First-principles data

At the r2SCAN + a Boltzmann size-effect model level, B31 nickel monosilicide ((010) top surface, current in that plane and perpendicular to [100], single crystal with fully diffuse surfaces) (remark: not checked against measurements; its bulk resistivity comes from a calculation that missed its lab check) shows a thin-film resistivity at 295 K (5 nm thick) of 19.9 μΩ cm, a thin-film resistivity at 295 K (10 nm thick) of 15.2 μΩ cm and a thin-film resistivity at 295 K (20 nm thick) of 12.5 μΩ cm.